First-principles data

Sm5Ir2O12 in C2/m; HSE06 (remark: 4f levels left out); calculated band gap 0.9 eV
Eu3CrO6 in Cmc21; HSE06; calculated band gap 0.1 eV
TiFeIrAl in F-43m; GW (G₀W₀@r2SCAN); calculated band gap 0.5 eV